Calculated properties

| Formula | System | Functional | Remark | Solute–vacancy binding energy for an adjacent Mo vacancy (positive = attraction) [eV] | Migration barrier into a neighboring Mo vacancy [eV] | ΔEa vs Mo self-diffusion, vacancy hop (barrier difference − binding) [eV] |
|---|---|---|---|---|---|---|
| Zr at an Mo site in a-Mo2C | averaged over sites | PBEsol on r²SCAN geometries | not checked against measurements; a learned potential made the glass; only 2 sites gave a value; sites were chosen for an easy hop of the host's atom | 0.54 | 0.69 | -0.99 |